DFT results

With HISS, we obtain for a Ga dangling bond (backed by three N) with added Cl near the interface of Al2SiO5 on GaN(0001) (0.8 Å into the GaN from interface 1, the Ga face, (0001), of GaN against Al2SiO5) (remark: one site in one model; the site was built around H, so may be tight; a lower structure may be missing; the passivant also bonds to other atoms; not checked against measurements) an energy released on binding a free Cl atom, with the defect in charge state 0 both before and after of 2.54 eV, an E$_{bind}$(Cl) (isolated-atom reference, exothermic positive, E$_F$ at midgap of GaN) of 1.16 eV and an E$_{bind}$(Cl) (isolated-atom reference, exothermic positive, E$_F$ = E$_{CBM}$ of GaN) of 2.54 eV.
Calculations on a Si dangling bond (backed by three N) with added Cl near the interface of SiO2 on Si3N4 (6.8 Å into the amorphous Si3N4 from interface 1) with HSE06 (remark: one site in one model; a nearby site is lower; a lower state of another sort isn't counted; the site was built around H, so may be tight; a lower structure may be missing; not checked against measurements) yield an energy released on binding a free Cl atom, with the defect in charge state 0 both before and after of 3.59 eV.
With HISS, we obtain for a Si dangling bond (backed by three Si, a centre of the Pb family) with added Cl near the interface of SiO$_2$ on (001) silicon (model 3) (0.9 Å into the Si from interface 1) (remark: one site in one model; the site was built around H, so may be tight; a lower structure may be missing; not checked against measurements) an energy released on binding a free Cl atom, with the defect in charge state 0 both before and after of 3.86 eV, an E$_{bind}$ (isolated Cl atom reference, E$_F$ = E$_{VBM}$(Si), > 0 if bound) of 3.79 eV, an energy required to remove Cl as a free atom with E$_F$ at the center of the Si bandgap of 3.86 eV and an energy gained on binding a free chlorine atom when the Fermi level lies at the conduction band minimum of silicon of 3.65 eV.
Calculations on near-interfacial V_O defect with one Cl atom added, a-SiO$_2$ on a-InGaZnO$_4$ (0.7 Å into the amorphous InGaZnO4 from interface 2) with r²SCAN (remark: one site in one model; a lower structure may be missing; not checked against measurements) yield a binding energy E$_b$ referenced to an isolated Cl atom, positive for a bound state, for the Fermi level at the valence band maximum of amorphous InGaZnO$_4$ of 0.82 eV, a binding energy of Cl relative to a free Cl atom (positive if bound), Fermi level at midgap of amorphous InGaZnO$_4$ of 1.58 eV and a binding energy of Cl relative to a free Cl atom (positive if bound), Fermi level at the CBM of amorphous InGaZnO$_4$ of 2.33 eV.
Calculations on a Ga dangling bond (backed by three N) with added Cl near the interface of SiO2 on the polar faces of GaN (0.7 Å into the GaN from interface 1, the Ga face, (0001), of GaN against SiO2) with r²SCAN (remark: one site in one model; the site was built around H, so may be tight; a lower structure may be missing; the passivant also bonds to other atoms; not checked against measurements) yield an energy released on binding a free Cl atom, with the defect in charge state +1 both before and after of 1.18 eV, an energy released on binding a free Cl atom, with the defect in charge state 0 both before and after of 3.81 eV, a Cl BE w.r.t. isolated atom (Fermi level at GaN VB maximum, positive = bound) of 1.49 eV, an E$_{bind}$(Cl) (isolated-atom reference, exothermic positive, E$_F$ at midgap of GaN) of 2.68 eV and an E$_{bind}$(Cl) (isolated-atom reference, exothermic positive, E$_F$ = E$_{CBM}$ of GaN) of 3.81 eV.
With HSE06, we obtain for an O vacancy with added Cl near the interface of amorphous Al2O3 on amorphous InGa3Zn2O8 (0.7 Å into the amorphous Al2O3 from interface 1) (remark: one site in one model; a lower structure may be missing; not checked against measurements) a binding energy E$_b$ referenced to an isolated Cl atom, positive for a bound state, for the Fermi level at the valence band maximum of amorphous InGa$_3$Zn$_2$O$_8$ of -0.38 eV, a binding energy of Cl relative to a free Cl atom (positive if bound), Fermi level at midgap of amorphous InGa$_3$Zn$_2$O$_8$ of 1.05 eV and a binding energy of Cl relative to a free Cl atom (positive if bound), Fermi level at the CBM of amorphous InGa$_3$Zn$_2$O$_8$ of 2.48 eV.
With HISS, we obtain for a Si DB (back bonds: 2 Si, 1 O) + Cl near the Al$_2$O$_3$/Si(001) interface (0.6 Å into the Si from interface 2, the lower (001) face of Si against Al2O3) (remark: one site in one model; the site was built around H, so may be tight; a lower structure may be missing; not checked against measurements) an energy released on binding a free Cl atom, with the defect in charge state 0 both before and after of 4.18 eV, an E$_{bind}$ (isolated Cl atom reference, E$_F$ = E$_{VBM}$(Si), > 0 if bound) of 3.78 eV, an energy required to remove Cl as a free atom with E$_F$ at the center of the Si bandgap of 4.18 eV and an energy gained on binding a free chlorine atom when the Fermi level lies at the conduction band minimum of silicon of 3.55 eV.
Calculations on a Si dangling bond (backed by one Ge, one O and one Si) with added Cl near the interface of HfO2/SiO2 on Si0.5Ge0.5(001) strained to Si (0.6 Å into the Si0.5Ge0.5 from interface 1, the upper (001) face of Si0.5Ge0.5 against SiO2) with HSE06 (remark: one site in one model; the site was built around H, so may be tight; a lower structure may be missing; not checked against measurements) yield an energy released on binding a free Cl atom, with the defect in charge state 0 both before and after of 3.80 eV, a Cl BE w.r.t. isolated atom (Fermi level at Si$_{0.5}$Ge$_{0.5}$ VB maximum, positive = bound) of 3.80 eV, an E$_{bind}$(Cl) (isolated-atom reference, exothermic positive, E$_F$ at midgap of Si$_{0.5}$Ge$_{0.5}$) of 3.80 eV and an E$_{bind}$(Cl) (isolated-atom reference, exothermic positive, E$_F$ = E$_{CBM}$ of Si$_{0.5}$Ge$_{0.5}$) of 3.80 eV.
With r²SCAN, we obtain for near-interfacial V_O defect with one Cl atom added, a-HfO$_2$ on a-InGaZn$_4$O$_7$ (0.6 Å into the amorphous InGaZn4O7 from interface 1) (remark: one site in one model; not checked against measurements) an energy released on binding a free Cl atom, with the defect in charge state +1 both before and after of 4.08 eV.
With HSE06, we obtain for a Ga dangling bond (backed by two As and one O) with added Cl near the interface of Al2O3 on cation-terminated In0.5Ga0.5As(001) (0.4 Å into the In0.5Ga0.5As from interface 1, the upper cation-terminated (001) face of In0.5Ga0.5As against Al2O3) (remark: one site in one model; the site was built around H, so may be tight; a lower structure may be missing; not checked against measurements) an energy released on binding a free Cl atom, with the defect in charge state 0 both before and after of 3.90 eV, a Cl BE w.r.t. isolated atom (Fermi level at In$_{0.5}$Ga$_{0.5}$As VB maximum, positive = bound) of 3.06 eV, an E$_{bind}$(Cl) (isolated-atom reference, exothermic positive, E$_F$ at midgap of In$_{0.5}$Ga$_{0.5}$As) of 3.32 eV and an E$_{bind}$(Cl) (isolated-atom reference, exothermic positive, E$_F$ = E$_{CBM}$ of In$_{0.5}$Ga$_{0.5}$As) of 3.58 eV.